A Sr atom occupying a Li lattice site (Sr_Li) in lithium zinc antimonide (Pmmn) (biaxial ε∥ = +0.5% on (100), doping level 1/8) was studied in LAK (remark: doubtful: it includes the strain energy of another functional's geometry), where its substitution energy E_sub equals -0.29 eV. A two-dimensional (2D) nanosheet of ZrSSe (P3m1) (5-layer-thick film) was studied in PBE+D3(BJ), where its cleavage energy Ecl equals 0.46 J/m2. Within GGA-PBEsol, In₃P₂As (Imm2) is found to have an E_form of -0.20 eV per atom. 4Hb-tantalum diselenide (P6₃/mmc) was studied in r2SCAN+D3(BJ), where its average DOS within approximately ±0.4 eV of the Fermi level equals 0.524 states/eV per atom.